First-principles data

Calculations on Zr4NiIrGe2Si2 [Cm] with r²SCAN yield a calculated band gap of 0.00 eV. Calculations on the rubidium thallium terbium sulfide Rb2TlTb3S6 [C2/m] (at 1 GPa) with HSE (remark: doubtful: the k-points may have missed a band edge, or a crossing of bands) yield a calculated band gap of 2.94 eV. Calculations on CrB-type manganese monoboride ((010) biaxial strain, ε = -1.6%) with HSE yield a calculated band gap of 0.00 eV. In experiments on unstrained MnB (Pnma), the band gap is 0 eV (a metal, no gap). Calculations on Fe3Al [Fm-3m] (+2% biaxial strain in the (111) plane, other dimensions held) with PBEsol+SOC yield a calculated band gap of 0.00 eV. Measurements on unstrained Fe3Al (Fm-3m) find a band gap of 0 eV (metallic, no gap). With GGA-PBEsol, we obtain for Co2O [P-31m] a calculated band gap of 0.00 eV. With LAK, we obtain for Ta2MoGe2Si4 [C2] (at 6 GPa) a calculated band gap of 0.00 eV. With LDA, we obtain for the lanthanum yttrium copper oxide La2YCu3O6 [C2/m] ((001) biaxial strain, ε = +3%) a calculated band gap of 2.45 eV. With LDA, we obtain for the copper indium tin selenide CuInSnSe4 [Imma] a calculated band gap of 0.00 eV. Experiment gives CuInSnSe4 (tetragonal) a band gap of 0.71 eV. With vdW-DF3-opt2, we obtain for SnHgZnTe3 [I4mm] (at 1 GPa) a calculated band gap of 0.00 eV. Calculations on mercuric cyanamide [P2_1/c] with revM11 yield a calculated band gap of 8.55 eV. With HSE, we obtain for VMo8 [I4/mmm] (+2.4% biaxial strain in the (001) plane) a calculated band gap of 0.00 eV. With HSE, we obtain for Ag2ScAlS2Te2 [C2] (at the lattice parameters of Ag2AlGaS2Te2) a calculated band gap of 1.94 eV. With HSE, we obtain for Ac2CrAlO6 [P4/mmm] (remark: not the ground state) a calculated band gap of 3.72 eV. With GGA-PBEsol, we obtain for the Ti-Mo compound Ti3Mo5 [P4/mmm] ((110)-plane biaxial strain: +2.4%, cell clamped out of plane) a calculated band gap of 0.00 eV. With LDA, we obtain for the Co-Ni-Cu compound CoNiCu3 [Imm2] a calculated band gap of 0.00 eV. With GGA-PBEsol, we obtain for HfTaNbWC4 [Cm] (-1.5% [001] uniaxial strain) a calculated band gap of 0.00 eV. With HSE, we obtain for ordered CdAl1.5Ga0.5Te4 [C2] (at the lattice parameters of Mg2Al3GaTe8) a calculated band gap of 2.40 eV. With LAK, we obtain for the W-Mo-Ru-Co compound WMoRuCo [Pmm2] a calculated band gap of 0.00 eV. With PBEsol+DMFT, we obtain for h-TiAl2 (at 4.5 GPa) a calculated band gap of 0.00 eV. With revPBE0, we obtain for In5Ga2AsSb6 [R3m] a calculated band gap of 0.56 eV. With HSE, we obtain for Zr5TaRu8Ga2 [P2/m] a calculated band gap of 0.00 eV. With HSE, we obtain for the cadmium mercury sulfide Cd2HgS3 [P3m1] a calculated band gap of 1.05 eV. With HSE, we obtain for calcium ruthenium trioxide [P6_3/mmc] a calculated band gap of 0.00 eV. When CaRuO3 (Pnma) is measured, the band gap is 0 eV (a metal, no gap). With B3PW91, we obtain for rutile tin(IV) oxide a calculated band gap of 2.71 eV. As measured, it has a band gap of 3.7 eV (n-type). With GGA-PBEsol, we obtain for Ti5Cu6Al [Immm] a calculated band gap of 0.00 eV. Calculations on NbW3SSe7 [P3m1] (at 3 GPa) with LAK yield a calculated band gap of 0.00 eV. With HSE, we obtain for the scandium gallium aluminum nitride Sc3GaAl2N6 [Cm] (-0.8% [001] uniaxial strain) a calculated band gap of 3.48 eV. With vdW-DF, we obtain for the mercury magnesium sulfide HgMg2S3 [P3m1] (at the lattice parameters of PbMg2S3) a calculated band gap of 0.88 eV. With WC, we obtain for L12 TiIr3 (at 2 GPa) a calculated band gap of 0.00 eV. With LDA (VWN), we obtain for ordered GaSe0.5S0.5 [P-3m1] a calculated band gap of 1.09 eV. With HSE, we obtain for the calcium lead telluride CaPbTe2 [P4/mmm] a calculated band gap of 1.36 eV. With HSE, we obtain for LaAuO3 [Ama2] a calculated band gap of 3.48 eV.